{"compound": "bare Pd(111)", "system": "surface Pd atom (bonded to 9 Pd, and to C and Mo of the adsorbate; 0.1 Å above the adsorbate-free surface's top heavy atom) beside intact adsorbed Mo(CO)6, coverage 0.95 per nm²", "method": "r²SCAN ΔSCF on r²SCAN+rVV10 geometries", "remark": "its lab check passed, but had no case like this; at best metastable, as a reacted form is lower", "BE(Pd 3d5/2) relative to the Fermi edge with single-line experimental calibration [eV]": 335.78, "XPS chemical shift of Pd 3d5/2 from the substrate component [eV]": 0.70, "initial-state contribution to the Pd 3d5/2 core-level shift relative to the substrate peak [eV]": 0.23, "core-hole screening contribution to the Pd 3d5/2 BE shift relative to the substrate signal [eV]": 0.47}